Relaxed structures from a DFT study of these cases:
- the reaction Al(OiPr)2* + iPrOH(g) → Al(OiPr)3* + H* (on O) at a top Al atom (originally bonded to 3 O) on bare α-Al2O3(0001)
- the reaction Al(OiPr)3* + 3 H* (on O) → Al vacancy holding 3 H + Al(OiPr)3(g) at a top Al atom (originally bonded to 3 O) on bare α-Al2O3(0001)
- the reaction Al* + 3 iPrOH(g) → Al vacancy holding 3 H + Al(OiPr)3(g) at a top Al atom (originally bonded to 3 O) on bare α-Al2O3(0001)
- the etch reaction 1/2 Al2O3(s) + 3 iPrOH(g) → Al(OiPr)3(g) + 1.5 H2O(g) of bulk Al2O3 (R-3c)
- a top Al atom (originally bonded to 3 O) carrying 2 OiPr (the surface has 2 H on its O atoms) on bare α-Al2O3(0001)
- a top Al atom (originally bonded to 3 O) carrying 3 OiPr (the surface has 3 H on its O atoms) on bare α-Al2O3(0001)

They can include metastable forms and reference structures, such as a clean host or a free molecule. Learned potentials proposed many of the starting structures, and made any amorphous part.

A slab (Al56C9H24O87), relaxed in r2SCAN+rVV10 with the first 35 atoms held:
176
Lattice="12.5758 0 0 -6.2879 10.891 0 0 0 27.5" pbc="T T F"
Al 0.001 0 6
Al 8.085 1.556 6
Al 3.594 3.112 6
Al -0.897 4.668 6
Al 7.187 6.224 6
Al 2.696 7.78 6
Al -1.796 9.335 6
O 11.002 0.59 6.137
O 1.299 1.069 6.137
O 3.871 1.453 6.137
O 6.511 2.146 6.137
O 9.383 2.625 6.137
O -0.621 3.009 6.137
O 2.019 3.702 6.137
O 4.892 4.181 6.137
O 7.464 4.565 6.137
O -2.472 5.258 6.137
O 0.401 5.737 6.137
O 2.972 6.121 6.137
O 5.612 6.814 6.137
O -4.091 7.293 6.137
O -1.519 7.677 6.137
O 1.121 8.369 6.137
O 3.994 8.848 6.137
O 6.565 9.233 6.137
O -3.37 9.925 6.137
O -0.498 10.404 6.137
O 2.074 10.789 6.137
Al 5.391 1.038 7.002
Al 0.899 2.594 7.002
Al 8.984 4.149 7.002
Al 4.492 5.705 7.002
Al 0.001 7.261 7.002
Al -4.491 8.817 7.002
Al 3.594 10.373 7.002
Al 2.693 0.519 7.282
Al 10.781 2.076 7.288
Al 6.293 3.633 7.285
Al 1.796 5.187 7.274
Al -2.695 6.739 7.285
Al 5.391 8.298 7.283
Al 0.9 9.852 7.284
O 4.276 0.051 8.3
O 6.794 0.561 8.294
O 9.602 0.93 8.288
O -0.217 1.616 8.285
O 2.308 2.104 8.275
O 5.103 2.481 8.279
O 7.859 3.169 8.303
O 10.374 3.667 8.279
O 0.607 4.041 8.268
O 3.381 4.731 8.264
O 5.893 5.223 8.28
O 8.686 5.605 8.295
O -1.118 6.297 8.265
O 1.402 6.795 8.266
O 4.213 7.164 8.269
O 6.976 7.84 8.277
O -3.091 8.345 8.277
O -0.285 8.73 8.292
O 2.487 9.405 8.275
O 5.011 9.897 8.301
O -4.781 10.263 8.28
Al -0.912 4.67 9.147
Al 2.701 7.791 9.149
Al 0.013 0.008 9.202
Al 8.102 1.55 9.194
Al 3.595 3.116 9.151
Al 7.177 6.222 9.195
Al -1.803 9.324 9.207
Al 5.395 1.029 9.547
Al -4.492 8.807 9.525
Al 0.877 2.575 9.601
Al 8.971 4.15 9.642
Al 4.514 5.71 9.592
Al 0 7.287 9.594
Al 3.611 10.376 9.594
O 2.208 3.586 10.405
O -2.289 5.164 10.447
O 0.211 5.637 10.402
O 2.973 6.337 10.403
O 8.392 0.092 10.497
O 11.19 0.479 10.513
O 1.106 0.957 10.456
O 3.912 1.635 10.5
O 6.642 2.014 10.527
O 9.178 2.518 10.496
O -0.614 3.238 10.48
O 4.683 4.085 10.469
O 7.451 4.791 10.506
O 5.803 6.695 10.457
O 8.308 7.235 10.506
O -1.509 7.914 10.453
O 1.315 8.251 10.48
O 3.823 8.755 10.475
O 6.633 9.397 10.539
O -3.249 9.776 10.524
O -0.681 10.338 10.54
Al 1.789 5.186 11.195
Al -2.658 6.737 11.44
Al 2.671 0.528 11.513
Al 10.791 2.109 11.519
Al 6.25 3.673 11.487
Al 5.392 8.261 11.501
Al 0.918 9.818 11.528
Al 3.573 3.118 11.737
Al -0.916 4.699 11.723
Al 2.713 7.757 11.721
Al 0.005 0.061 11.819
Al 8.12 1.566 11.784
Al 7.148 6.169 11.808
Al -1.767 9.289 11.84
Al -4.506 8.823 12.275
Al 5.399 1.035 12.372
O 6.983 0.444 12.624
O 2.428 2.033 12.555
O 5.092 2.704 12.613
O 7.687 3.121 12.597
O -2 3.588 12.626
O 0.671 4.306 12.578
O 3.117 4.669 12.581
O 8.735 5.763 12.603
O -1.264 6.229 12.559
O 1.589 6.59 12.576
O 4.216 7.315 12.564
O 6.798 7.724 12.622
O -2.941 8.193 12.616
O 2.315 9.257 12.644
O 5.175 9.784 12.633
O -4.767 10.479 12.627
O -2.189 10.855 12.612
O 9.627 1.141 12.652
O -0.353 1.607 12.664
H 9.674 3.933 12.731
O 5.979 5.12 12.686
O -0.239 8.836 12.667
Al 3.595 10.363 12.726
Al 0.936 2.636 13.155
Al 4.435 5.723 13.163
Al 0.017 7.205 13.154
H 7.401 3.134 13.512
H 8.873 6.17 13.462
Al 1.792 5.183 13.887
O 1.44 3.507 14.707
O 3.426 5.702 14.717
O 0.537 6.345 14.713
H 3.469 1.653 14.881
H -1.948 5.302 14.888
H 4.166 8.33 14.972
H 4.039 3.265 15.325
H -1.639 7.807 15.278
H 2.436 8.12 15.288
H 1.139 0.936 15.391
H -0.812 4.158 15.587
H 5.804 6.541 15.582
C 3.424 2.427 15.651
C -1.304 5.116 15.749
C 3.435 7.944 15.687
C 1.986 2.856 15.878
C -0.291 6.236 15.893
C 3.679 6.463 15.916
C -0.956 7.583 16.108
C 1.095 1.672 16.203
H -0.216 8.383 16.17
H 0.058 1.981 16.341
C 5.106 6.186 16.35
H 5.27 5.119 16.506
H 3.839 2.027 16.579
H 3.54 8.487 16.629
H 1.936 3.593 16.69
H -1.917 5.049 16.65
H 0.385 6.022 16.731
H 2.983 6.084 16.675
H -1.549 7.582 17.024
H 1.435 1.173 17.113
H 5.339 6.716 17.274

A slab (Al56C9H24O87), relaxed in r2SCAN+rVV10 with the first 35 atoms held:
176
Lattice="12.5758 0 0 -6.2879 10.891 0 0 0 27.5" pbc="T T F"
Al 0.001 0 6
Al 8.085 1.556 6
Al 3.594 3.112 6
Al -0.897 4.668 6
Al 7.187 6.224 6
Al 2.696 7.78 6
Al -1.796 9.335 6
O 11.002 0.59 6.137
O 1.299 1.069 6.137
O 3.871 1.453 6.137
O 6.511 2.146 6.137
O 9.383 2.625 6.137
O -0.621 3.009 6.137
O 2.019 3.702 6.137
O 4.892 4.181 6.137
O 7.464 4.565 6.137
O -2.472 5.258 6.137
O 0.401 5.737 6.137
O 2.972 6.121 6.137
O 5.612 6.814 6.137
O -4.091 7.293 6.137
O -1.519 7.677 6.137
O 1.121 8.369 6.137
O 3.994 8.848 6.137
O 6.565 9.233 6.137
O -3.37 9.925 6.137
O -0.498 10.404 6.137
O 2.074 10.789 6.137
Al 5.391 1.038 7.002
Al 0.899 2.594 7.002
Al 8.984 4.149 7.002
Al 4.492 5.705 7.002
Al 0.001 7.261 7.002
Al -4.491 8.817 7.002
Al 3.594 10.373 7.002
Al 2.697 0.52 7.282
Al 10.779 2.077 7.286
Al 6.292 3.631 7.287
Al 1.797 5.186 7.274
Al -2.695 6.74 7.284
Al 5.39 8.298 7.282
Al 0.899 9.855 7.284
O 4.275 0.051 8.299
O 6.795 0.558 8.296
O 9.598 0.928 8.288
O -0.22 1.616 8.286
O 2.301 2.106 8.27
O 5.107 2.482 8.277
O 7.863 3.176 8.296
O 10.376 3.67 8.275
O 0.606 4.042 8.269
O 3.382 4.728 8.268
O 5.892 5.225 8.281
O 8.689 5.61 8.298
O -1.12 6.294 8.267
O 1.4 6.79 8.268
O 4.21 7.164 8.268
O 6.977 7.842 8.276
O -3.089 8.347 8.279
O -0.283 8.721 8.286
O 2.485 9.404 8.276
O 5.01 9.897 8.3
O -4.779 10.264 8.282
Al 3.599 3.104 9.147
Al -0.915 4.67 9.145
Al 2.699 7.788 9.148
Al 0.014 0.007 9.2
Al 8.091 1.558 9.195
Al 7.175 6.223 9.192
Al -1.79 9.326 9.201
Al -4.488 8.811 9.519
Al 5.399 1.03 9.589
Al 0.88 2.579 9.594
Al 8.965 4.152 9.64
Al 4.513 5.704 9.594
Al -0.005 7.283 9.593
Al 3.601 10.376 9.584
O 2.2 3.591 10.409
O 0.206 5.635 10.411
O 2.971 6.337 10.405
O 5.797 6.706 10.449
O 8.395 0.092 10.51
O 11.189 0.477 10.508
O 1.102 0.964 10.458
O 3.885 1.649 10.47
O 6.671 2.03 10.508
O 9.2 2.516 10.473
O -0.618 3.239 10.476
O 4.685 4.08 10.477
O 7.451 4.802 10.505
O -2.291 5.152 10.463
O 8.306 7.247 10.513
O -1.514 7.899 10.456
O 1.311 8.247 10.479
O 3.818 8.762 10.474
O 6.634 9.404 10.534
O -3.246 9.779 10.532
O -0.682 10.301 10.516
Al 1.788 5.187 11.196
Al 2.685 0.535 11.491
Al 10.793 2.093 11.458
Al 6.26 3.666 11.512
Al -2.668 6.727 11.455
Al 5.384 8.271 11.498
Al 0.905 9.828 11.512
Al 3.581 3.115 11.718
Al -0.921 4.698 11.725
Al 2.703 7.761 11.719
Al 0.014 0.062 11.823
Al 8.114 1.601 11.785
Al 7.121 6.188 11.796
Al -1.761 9.287 11.823
Al -4.5 8.822 12.246
O 6.988 0.455 12.637
O 9.636 1.16 12.642
O 2.451 2.028 12.554
O 5.079 2.707 12.634
O 7.656 3.117 12.627
O -2.047 3.577 12.582
O 0.656 4.303 12.597
O 3.109 4.662 12.586
O 8.697 5.759 12.601
O -1.275 6.217 12.579
O 1.582 6.59 12.58
O 4.207 7.319 12.558
O 6.79 7.743 12.616
O -2.938 8.194 12.615
O 2.304 9.266 12.634
O 5.169 9.796 12.625
O -4.752 10.48 12.616
O -2.179 10.85 12.629
Al 5.402 1.044 12.682
O -0.351 1.612 12.673
H 8.351 3.785 12.733
O 5.96 5.136 12.668
O -0.242 8.84 12.672
Al 3.584 10.375 12.676
Al 0.96 2.629 13.14
Al 4.424 5.728 13.161
Al 0.01 7.204 13.154
H 10.604 3.298 13.495
H 8.825 6.134 13.475
Al 1.79 5.181 13.889
H 2.105 0.837 14.714
O 1.465 3.479 14.71
O 3.411 5.724 14.719
O 0.526 6.337 14.719
H -1.943 5.243 14.841
H 4.456 8.289 14.915
H 2.692 8.294 15.033
H -1.699 7.751 15.223
H 3.321 2.898 15.392
H -0.78 4.121 15.577
C 3.611 8.024 15.555
C 1.898 1.309 15.678
C 2.272 2.78 15.691
C -1.31 5.065 15.712
H 5.763 6.305 15.848
H 0.836 1.191 15.915
C -0.328 6.212 15.876
C 3.625 6.544 15.89
C -1.036 7.54 16.072
H -0.316 8.355 16.163
H 2.471 0.769 16.434
C 4.928 6.108 16.529
H 3.673 8.602 16.48
H -1.941 4.982 16.6
H 2.792 6.334 16.569
H 0.327 6.014 16.733
H 4.914 5.041 16.757
H 2.274 4.468 17.045
H -1.654 7.519 16.971
C 2.044 3.403 17.053
H 1.002 3.275 17.357
H 5.111 6.664 17.45
H 2.681 2.925 17.799

A slab (Al56C9H24O87), relaxed in r2SCAN+rVV10 with the first 35 atoms held:
176
Lattice="12.5758 0 0 -6.2879 10.891 0 0 0 27.5" pbc="T T F"
Al 0.001 0 6
Al 8.085 1.556 6
Al 3.594 3.112 6
Al -0.897 4.668 6
Al 7.187 6.224 6
Al 2.696 7.78 6
Al -1.796 9.335 6
O 11.002 0.59 6.137
O 1.299 1.069 6.137
O 3.871 1.453 6.137
O 6.511 2.146 6.137
O 9.383 2.625 6.137
O -0.621 3.009 6.137
O 2.019 3.702 6.137
O 4.892 4.181 6.137
O 7.464 4.565 6.137
O -2.472 5.258 6.137
O 0.401 5.737 6.137
O 2.972 6.121 6.137
O 5.612 6.814 6.137
O -4.091 7.293 6.137
O -1.519 7.677 6.137
O 1.121 8.369 6.137
O 3.994 8.848 6.137
O 6.565 9.233 6.137
O -3.37 9.925 6.137
O -0.498 10.404 6.137
O 2.074 10.789 6.137
Al 5.391 1.038 7.002
Al 0.899 2.594 7.002
Al 8.984 4.149 7.002
Al 4.492 5.705 7.002
Al 0.001 7.261 7.002
Al -4.491 8.817 7.002
Al 3.594 10.373 7.002
Al 2.692 0.517 7.282
Al 10.781 2.076 7.286
Al 6.294 3.635 7.285
Al 1.796 5.188 7.274
Al -2.697 6.742 7.286
Al 5.393 8.297 7.284
Al 0.898 9.852 7.284
O 4.285 0.055 8.293
O 6.799 0.561 8.295
O 9.599 0.932 8.29
O -0.216 1.612 8.289
O 2.309 2.104 8.278
O 5.106 2.483 8.278
O 7.86 3.165 8.299
O 10.376 3.663 8.277
O 0.607 4.039 8.268
O 3.379 4.733 8.264
O 5.892 5.227 8.278
O 8.69 5.598 8.29
O -1.119 6.297 8.268
O 1.399 6.797 8.267
O 4.209 7.166 8.271
O 6.974 7.842 8.279
O -3.094 8.34 8.276
O -0.289 8.732 8.297
O 2.481 9.407 8.277
O 5 9.9 8.293
O -4.776 10.264 8.278
Al 3.598 3.12 9.147
Al -0.914 4.671 9.14
Al 8.103 1.552 9.197
Al 7.186 6.228 9.19
Al 2.695 7.793 9.151
Al -1.821 9.324 9.199
Al -6.271 10.88 9.194
Al 5.4 1.029 9.536
Al 0.881 2.569 9.596
Al 8.967 4.153 9.637
Al 4.517 5.718 9.59
Al -0.009 7.291 9.6
Al -4.494 8.805 9.579
Al 3.606 10.377 9.584
O 2.206 3.582 10.407
O 0.219 5.633 10.399
O 2.974 6.34 10.406
O 8.406 0.097 10.513
O 11.178 0.489 10.515
O 1.109 0.953 10.465
O 3.923 1.633 10.497
O 6.644 2.015 10.526
O 9.179 2.522 10.495
O -0.614 3.236 10.477
O 4.675 4.087 10.463
O 7.435 4.774 10.483
O -2.282 5.145 10.456
O 5.805 6.706 10.457
O 8.304 7.204 10.496
O -1.516 7.914 10.462
O 1.313 8.252 10.487
O 3.818 8.765 10.475
O 6.591 9.43 10.501
O -3.211 9.798 10.489
O -0.665 10.357 10.556
Al 1.796 5.186 11.194
Al 2.684 0.507 11.488
Al 10.795 2.101 11.47
Al 6.244 3.678 11.47
Al -2.682 6.721 11.477
Al 5.4 8.276 11.477
Al 0.92 9.825 11.541
Al 3.578 3.114 11.733
Al -0.899 4.706 11.709
Al 2.713 7.762 11.725
Al 0.01 0.053 11.8
Al 8.124 1.589 11.797
Al 7.159 6.177 11.793
Al -1.77 9.288 11.816
Al 5.398 1.026 12.322
O 2.443 2.019 12.545
O -1.248 6.224 12.543
O 6.988 0.461 12.629
O 5.096 2.697 12.604
O 7.676 3.145 12.611
O -2.036 3.603 12.584
O 0.67 4.306 12.586
O 3.113 4.665 12.579
O 8.716 5.788 12.612
O 1.592 6.597 12.593
O 4.223 7.321 12.553
O 6.783 7.722 12.642
O -2.92 8.198 12.643
Al -4.497 8.807 12.639
O 2.32 9.265 12.647
O 5.18 9.791 12.631
O -4.768 10.478 12.647
O -2.192 10.849 12.609
O 9.641 1.166 12.662
O -0.347 1.609 12.668
H 8.888 4.837 12.682
O 5.977 5.123 12.657
O -0.243 8.841 12.669
Al 3.597 10.378 12.674
Al 0.961 2.633 13.14
Al 4.44 5.724 13.141
Al 0.01 7.21 13.162
H 7.31 3.108 13.497
H 10.593 3.329 13.5
Al 1.799 5.196 13.893
H 2.322 0.911 14.735
O 1.457 3.5 14.71
O 3.456 5.703 14.71
O 0.515 6.336 14.725
H -2.172 5.89 14.781
H 4.176 8.376 14.859
H 5.908 6.633 15.285
H -1.839 7.536 15.307
H 2.485 8.115 15.315
H 3.309 3.037 15.483
C -1.756 6.481 15.595
C 3.519 7.973 15.632
C 1.997 1.349 15.681
C 2.257 2.843 15.726
H 0.93 1.148 15.826
C -0.312 6.126 15.895
C 3.828 6.503 15.855
H -0.239 5.061 16.139
C 5.302 6.268 16.123
H 5.509 5.205 16.266
H 2.543 0.851 16.483
H -2.363 6.338 16.492
H 3.678 8.525 16.561
H 3.245 6.128 16.702
H 0.172 8.019 16.792
H 5.621 6.809 17.016
C 0.235 6.957 17.04
C 1.915 3.436 17.078
H 2.036 4.519 17.075
H 1.278 6.717 17.247
H 0.879 3.207 17.34
H 2.567 3.023 17.85
H -0.344 6.78 17.948
